DFT results

r2SCAN gives an O atom (bonded to 2 In and 1 Ga; to 2 In, 1 Ga and 1 Zn without the defect; 3.18 Å from the defect) at an O vacancy holding one H (charge +1; as H on metal; the missing O was bonded to 1 In and 3 Zn; nearest metals Zn at 1.9 Å, In at 1.9 Å, Zn at 2.0 Å, Zn at 3.1 Å and Zn at 3.2 Å) in reduced-density amorphous InGaZnO4 (ρ = 4.75 g cm⁻³) (remark: not checked against measurements; a learned potential made the glass; without the cell's charged background, about 0.2 eV higher per unit of positive charge; with the core hole its sign may differ) an O 1s BE shift (initial state only) vs. mean O BE of the defect-free film of -0.18 eV and a ΔEB(O 1s, initial state) with respect to the same site in the defect-free cell of -0.31 eV.